Simulation summary

## tetragonal (P42/nmc) Hf0.5Zr0.5O2 with Lu on 18.8% of the cation sites and compensating vacancies on 4.69% of the O sites, stress-free, one quasi-random Hf13Zr13Lu6O61 cell
HSE06 on r2SCAN+rVV10 geometries results
remark: the same calculation in r2SCAN+rVV10 missed its lab check; the polar phase is strongly distorted; nearer to cubic than to tetragonal
total energy relative to the ferroelectric orthorhombic phase (Pca21): -42.5 meV per formula unit

## antipolar orthorhombic (Pbca) HfO2 with Al on 3.12% of the cation sites and Nb on 3.12% of the cation sites, stress-free, one quasi-random Hf30AlNbO64 cell
DFT-LDA results
remark: not checked against measurements
total energy relative to the ferroelectric orthorhombic phase (Pca21): -15.3 meV per formula unit

## Pb-doped orthorhombic Pbcn HfO<sub>2</sub> with 9.38% of cation sites doped and charge-compensating O vacancies on 4.69% of O sites, stress-free, Hf<sub>29</sub>Pb<sub>3</sub>O<sub>61</sub> SQS supercell, one configuration
r²SCAN results
remark: not checked against measurements
total energy relative to the ferroelectric orthorhombic phase (Pca21): 36.3 meV per formula unit

## monoclinic (P21/c) ZrO2 with Ce on 6.25% of the cation sites, with the dopants filling adjacent cation planes in turn, normal to the polar phase's b axis, stress-free, Zr30Ce2O64 cell
GGA-PBEsol results
remark: not checked against measurements
total energy relative to the ferroelectric orthorhombic phase (Pca21): -40.0 meV per formula unit